Simulation summary

Crystal & Space group & Functional & Result \\
\hline
NbInF$_8$ & P2$_1$/c & r2SCAN+rVV10 & density 3.81 g/cm^3; formation energy ΔE$_{cp}$ relative to the most competing phases 39 meV/atom; energy of cohesion 4.76 eV/atom \\
ThPtO(001) surface & P4/nmm & r²SCAN & ionization potential 5.0 eV \\